DFT results

PBEsol on HSE06 geometries gives Ge on Al's site next to a vacancy of N in wurtzite AlN (P63mc) (charge -3, spin 1/2, about Cs symmetry, nucleus: Al with 4 N at 1.83 to 2.02 Å, 2.77 Å from the atom with the most spin) (remark: the isotropic part lacks core polarization) an isotropic ²⁷Al hyperfine coupling a of -4.36 MHz and an axial ²⁷Al hyperfine coupling b (A∥ = a + 2b) of 0.12 MHz.
r²SCAN on HSE06 geometries gives the Ca_Al defect in α-Al2O3 (charge +2, spin 3/2, about C3 symmetry, nucleus: Al with 6 O at 1.80 to 2.04 Å, 2.0 Å from the atom with the most spin, mean of 3 alike) (remark: the ground state is unsure; the isotropic part lacks core polarization) an isotropic ²⁷Al hyperfine coupling a of -4.58 MHz and an axial ²⁷Al hyperfine coupling b (A∥ = a + 2b) of -0.21 MHz.